Computed values

LAK with a full core hole on r2SCAN geometries gives an O atom (of a hydroxyl; neighbours Zn at 1.96 Å (which has 4 O), Zn at 2.02 Å (4 O), In at 2.52 Å (5 O); H at 0.963 Å; 0.96 Å from the defect) at interstitial H (charge +1; as a hydroxyl; nearest metals Zn at 2.6 Å, Zn at 2.6 Å and In at 3.1 Å) in a-InGaZnO4 at a low density of 4.75 g/cm³ (broadened by 1 eV, energy scale aligned to the experimental peak of ZnO) (remark: such values missed their lab check; a learned potential made the glass) a leading-edge position of the O K-edge XAS at σ_abs = 0.25 Mb of 533.24 eV, a normalized first moment of the O K-edge XAS spectrum over 528–548 eV of 538.89 eV and a position of the only O K-edge absorption peak of 535.6 eV.